First-principles data

rVV10 run on C4H9N7 (P21/m), at 2 GPa (remark: doubtful) finished: electron effective mass = 2.96 electron masses
optB88-vdW run on Mg4Ga2N (I41/amd) finished: computed band gap = 0.00 eV
MACE-MPA-0 (machine-learned potential) run on Br3 Cd3 Sb1 (Pm) finished: bulk modulus = 13 GPa
r2SCAN run on C4 Cr1 Ta2 Zr1 (R3m) finished: density = 10.33 g/cm³, mean distance to the nearest neighbour = 2.200 Å, lattice constant a = 3.183 Å, lattice constant c = 30.41 Å, mean distance from the Ta site to its 6 nearest neighbours = 2.229 Å
PBEsol+DMFT run on Co3Ni2AgIn2 (R3m), on the lattice of Pd3Ni2AgIn2 finished: largest lasting moment of a d shell in the paramagnet = 1.401 μB, largest instantaneous moment of a d shell = 1.761 μB, mass enhancement of the quasiparticles = 4.701
MACE-MPA-0 (machine-learned potential) run on Mo1 S6 Se2 Sn3 (C2/m), at 3 GPa finished: volume = 22.5 Å³ per atom
vdW-DF2 run on Co1 Ga1 Ge1 (P4/nmm) finished: magnetic moment = 0.16 μB per atom
LDA run on Al2 Cu1 Ru1 (P4/mmm) finished: computed band gap = 0.00 eV
r2SCAN run on Hf1 Nb2 O10 W1 (P4), at 10 GPa finished: volume = 12.1 Å³ per atom
HISS run on Gd1 N1 Sc2 Zn1 (P4/mmm) (remark: without LO-TO splitting) finished: highest zone-center phonon = 452 cm⁻¹
r2SCAN run on Co2 Ga2 Sn1 (P-3m1) finished: formation energy = -0.04 eV per atom
PET-OMat-S+D3(BJ) (machine-learned potential) run on Cd4 Hg3 S6 Se1 (R3m) finished: formation energy = -0.45 eV per atom
PET-MAD-S 1.6 (machine-learned potential) run on Al4 Sc1 Ta2 (I4/mmm) finished: volume = 17.5 Å³ per atom
HSE06 run on Al5 Rh2 Ta1 (Cm) finished: volume = 14.9 Å³ per atom
r2SCAN run on Ca1 Nb2 S6 (C2/m) finished: density = 3.147 g/cm³, mean distance to the nearest neighbour = 2.363 Å, lattice constant a = 11.95 Å, lattice constant b = 4.620 Å, lattice constant c = 8.838 Å, β of the conventional cell = 115.2 °
rev-vdW-DF2 run on C16H22Br6F2As2Sn (P-1) (remark: doubtful: the cell isn't fully relaxed) finished: hole mass (harmonic mean over directions) = 3.135 m_e
r2SCAN run on Cu1 Ga2 Sc6 (P-62m) finished: formation energy = -0.39 eV per atom
r2SCAN run on Ag2 F5 O1 P1 (Imm2) finished: volume = 15.7 Å³ per atom
HSE06 run on As2 Sc4 Se3 (C2/m) finished: formation energy = -1.63 eV per atom
HSE06+D3(BJ) run on H4 Pb1 (C2/c) finished: computed band gap = 4.86 eV
HSE06@PBE run on La1 Lu1 O3 (P3m1), +0.8% isotropic strain within the (11-20) plane finished: computed smallest direct gap = 6.022 eV; vs lab value: unstrained La1 Lu1 O3 (perovskite, Pnma): optical gap = 5.6 eV
PET-OMAD-S (machine-learned potential) run on Ti6Sc2N (P-3m1) finished: shear modulus (Hill average) = 37.31 GPa, Young's modulus (Hill average) = 98.38 GPa, elastic constant C11 = 129.0 GPa, elastic constant C12 = 77.16 GPa, elastic constant C13 = 57.82 GPa, elastic constant C33 = 169.7 GPa
MS1 run on Mg1 Zn5 (P-62m) finished: density of states within about 0.2 eV of the Fermi level = 0.289 states/eV per atom
LDA run on Cl3 Ge1 Rb1 (Pmn21) (remark: doubtful: it includes the strain energy of another functional's geometry) finished: formation energy = -1.40 eV per atom
PBEsol run on Cr7 Mo1 (I4/mmm), at 6 GPa finished: elastic constant C33 = 547.4 GPa, elastic constant C44 = 109.1 GPa, Poisson's ratio (Hill average) = 0.307, longitudinal speed of sound in a polycrystal = 7.609 km/s, transverse speed of sound in a polycrystal = 4.015 km/s, elastic Debye temperature = 592.4 K
rVV10 run on Au1 Br1 Ga1 I3 (P1) finished: hole mass (harmonic mean over directions) = 0.616 m_e
PBEsol run on PtPdHgIn (Pmmm) finished: density of states within about 0.2 eV of the Fermi level = 0.431 states/eV per atom, mean Fermi velocity = 6.825 10⁵ m/s
MVS run on Hg1 Pb3 Te4 (P-43m) finished: hole mass (harmonic mean over directions) = 0.549 m_e
PBEsol+DMFT run on IrCo3CuAl3 (P4mm) finished: largest lasting moment of a d shell in the paramagnet = 1.308 μB, largest instantaneous moment of a d shell = 1.742 μB, mass enhancement of the quasiparticles = 3.152
PBEsol run on Co1 F4 Rb2 (I4/mmm), spins antiparallel between neighbouring (101) planes finished: largest spin moment on one atom = 2.572 μB, energy relative to the ferromagnetic start = -11.07 meV per Co atom
PBEsol run on 2H-CuGaO2 (P63/mmc), +1% uniaxial strain along [0001] finished: static dielectric constant = 10.6
PET-OMat-S (machine-learned potential) run on B2 Hf1 W1 (Amm2) finished: lowest optical phonon at the zone centre (negative if imaginary) = 153.9 cm⁻¹